Calculated properties

Compound & Case & Method & Remark & Result \\
\hline
gaseous SiH2(OH2) & - & PBE0-D3(BJ) & - & interatomic distance between the central silicon atom and the hydrogen atom of the ligand 1.522 Å; interatomic distance between the central silicon atom and the oxygen atom of the ligand 2.063 Å; IAO atomic charge at the Si center 0.08 e; atoms-in-molecules (AIM) charge of the central Si atom 1.38 e \\
gaseous SiH(vinyl) & name: hydrido(vinyl)silicon & ωB97X-D3(BJ) & - & central atom–ligand distance d(Si–H) 1.524 Å; central atom–ligand distance d(Si–C) 1.871 Å; C-Si-H bond angle 97 ° \\
first transition state in the aqueous oxidation of the Si-H bond of Si-H on the dimer of a nine-atom cage cut from Si(100) and capped with H (a cluster model of silicon) by H2O2 & 3 further explicit waters, etchant at 1 mol/L, multistep oxidation; at this point: Si-O forms and 2 H transfers & B3LYP-D4/C-PCM & - & Si–H distance to the leaving group 1.494 Å; imaginary frequency magnitude 80 cm-1; bond-forming Si–O distance 2.161 Å; ∠(incoming group···central atom–leaving group) 80 ° \\
gaseous SiH2I⁺ & singlet, cation of: iodosilyl radical & ωB97X-D3(BJ) & - & central atom–ligand distance d(Si–H) 1.468 Å; interatomic distance d(Si-I) 2.289 Å; H–Si–H angle 120 °; H-Si-I bond angle 120 ° \\
the gas-phase ligand exchange SiHCl3 + SiH3N(CH3)2 → SiCl3N(CH3)2 + SiH4 & - & ωB97X-D3(BJ) & - & internuclear separation of the reacting Si–H bond in the first reactant 1.47 Å; first-reactant Mayer bond order for the Si–H bond that undergoes reaction 0.94; Si Hirshfeld charge (first reactant) 0.35 e; reacting Si-N bond distance in reactant 2 1.72 Å; Mayer bond order of the reacting Si-N bond in the second reactant 1.11; Hirshfeld atomic charge q(Si) in the second reactant 0.34 e \\
vapor-phase conversion of SiH2I2 and AlCl3 into SiHClI2 and AlHCl2 by exchange of ligands & - & ωB97X-D3(BJ) & - & internuclear separation of the reacting Si–H bond in the first reactant 1.48 Å; first-reactant Mayer bond order for the Si–H bond that undergoes reaction 0.94; Si Hirshfeld charge (first reactant) 0.24 e; reacting Al-Cl bond distance in reactant 2 2.07 Å; Mayer bond order of the reacting Al-Cl bond in the second reactant 1.27; Hirshfeld atomic charge q(Al) in the second reactant 0.54 e \\
vapor-phase conversion of SiHCl3 and SiH(CH3)3 into SiH2Cl2 and SiCl(CH3)3 by exchange of ligands & - & ωB97X-D3(BJ) & - & r(Si–H) for the bond formed in the first product 1.47 Å; Si-H Mayer BO (bond formed, product 1) 0.94; net atomic charge of Si in the first product by Hirshfeld partitioning 0.35 e; d(Si–Cl) of the new bond in the second product 2.08 Å; BO_Mayer(Si–Cl) of the new bond in product 2 1.09; charge on the silicon centre in the second product by Hirshfeld partitioning 0.39 e \\
gaseous SiH3(SH) & - & PBE0-D3(BJ) & - & interatomic distance between the central silicon atom and the hydrogen atom of the ligand 1.481 Å; interatomic distance between the central silicon atom and the sulfur atom of the ligand 2.139 Å; IAO atomic charge at the Si center 0.58 e; atoms-in-molecules (AIM) charge of the central Si atom 2.69 e \\
gas-phase oxidative addition Rh(C2H4)(acac) + SiH4 → RhH(C2H4)(SiH3)(acac) & acac: acetylacetonate & ωB97X-D3(BJ) & the bond is only partly broken in the product & interatomic distance of the former Si–H bond in the product 1.82 Å; Mayer bond order of the broken Si-H bond in the product 0.37; length of the new rhodium–silicon bond in the reaction product 2.29 Å; Mayer bond order of the new Rh-Si bond in the product 0.84; length of the new rhodium–hydrogen bond in the reaction product 1.57 Å; Mayer bond order of the new Rh-H bond in the product 0.61 \\
first transition state in the aqueous oxidation of the Si-H bond of SiH(GeH3)2-H (a cluster model of SiGe) by HO2⁻ & 3 further explicit waters, etchant at 1 mol/L, multistep oxidation; at this point: Si-O forms & B3LYP-D4/C-PCM & - & Si–H distance to the leaving group 1.485 Å; imaginary frequency magnitude 84 cm-1; bond-forming Si–O distance 2.310 Å; ∠(incoming group···central atom–leaving group) 80 ° \\
first transition state in the aqueous cleavage of the Si-H bond of Si(OSiH3)3-H (a cluster model of silicon's native oxide) by OH⁻ & 3 further explicit waters, etchant at 1 mol/L, associative path; at this point: Si-O forms and H transfer & B3LYP-D4/C-PCM & - & Si–H distance to the leaving group 1.460 Å; imaginary frequency magnitude 782 cm-1; bond-forming Si–O distance 2.860 Å; ∠(incoming group···central atom–leaving group) 67 ° \\
first transition state in the aqueous cleavage of the Si-H bond of Si(SiH3)3-H (a cluster model of silicon) by water (helped by ethylenediamine) & 3 further explicit waters, etchant at 1 mol/L, associative path; at this point: Si-O forms & B3LYP-D4/C-PCM & - & Si–H distance to the leaving group 1.487 Å; imaginary frequency magnitude 119 cm-1; bond-forming Si–O distance 2.275 Å; ∠(incoming group···central atom–leaving group) 78 ° \\
oxidative addition reaction Ru(CH2CHCHCH2)(CO)2 + SiH4 → RuH(CH2CHCHCH2)(SiH3)(CO)2 in the gas phase & - & ωB97X-D3(BJ) & the bond is only partly broken in the product & interatomic distance of the former Si–H bond in the product 1.92 Å; Mayer bond order of the broken Si-H bond in the product 0.30; length of the new ruthenium–silicon bond in the reaction product 2.41 Å; Mayer bond order of the new Ru-Si bond in the product 0.73; length of the new ruthenium–hydrogen bond in the reaction product 1.64 Å; Mayer bond order of the new Ru-H bond in the product 0.59 \\
gas-phase addition Nb((CH3)3CN)(N(CH3)2)3 + SiH4 → NbH(SiH3NC(CH3)3)(N(CH3)2)3 & - & ωB97X-D3(BJ) & - & interatomic distance of the former Si–H bond in the product 4.85 Å; Mayer bond order of the broken Si-H bond in the product 0.00; length of the new niobium–hydrogen bond in the reaction product 1.73 Å; Mayer bond order of the new Nb-H bond in the product 0.91; length of the new silicon–nitrogen bond in the reaction product 1.71 Å; Mayer bond order of the new Si-N bond in the product 1.06 \\
gaseous SiH3(tBu) & - & PBE0-D3(BJ) & - & interatomic distance between the central silicon atom and the hydrogen atom of the ligand 1.489 Å; interatomic distance between the central silicon atom and the carbon atom of the ligand 1.891 Å; IAO atomic charge at the Si center 0.61 e; atoms-in-molecules (AIM) charge of the central Si atom 2.69 e \\
the reactant complex of the gas-phase oxidative addition Mo(CH2CHCH2)Cp(CO) + SiH4 → MoH(CH2CHCH2)(SiH3)Cp(CO) & singlet & ωB97X-D3(BJ) & - & r(Si–H) of the scissile bond 1.48 Å; Mayer bond order of the reaction's scissile Si–H bond 0.95; r_Mo–Si (bond formed during the reaction) 4.74 Å; Mayer bond order of the new Mo–Si bond made by the reaction 0.00; r_Mo–H (bond formed during the reaction) 4.13 Å; Mayer bond order of the new Mo–H bond made by the reaction 0.00 \\